Computed values

| Crystal | Space group | Functional | Lowest Γ-point phonon frequency excluding acoustic modes (imaginary reported as negative) [1/cm] |
|---|---|---|---|
| indium silver oxide (InAg3O2) | No. 166 | PBE | 31.71 |
| ordered Hf0.2Zr0.2Ti0.6N | No. 44 | PET-OMat-S (machine-learned potential) | 118.5 |